| Formula | Symmetry | System | Functional | Largest spin moment on one atom [μB] |
|---|---|---|---|---|
| HfNbTi2O8 | Cmm2 | at 5 GPa | PBEsol | 0.232 |